Calculations on the point defect C$_{Ge}$ (next to 3 Si and 1 Sn) in ordered Sn$_{0.125}$Ge$_{0.25}$Si$_{0.625}$ (space group Pm) (1 in 8) with HSE06 hybrid DFT (remark: doubtful: it includes the strain energy of another functional's geometry) yield a substitution energy E$_{sub}$ of 1.7 eV.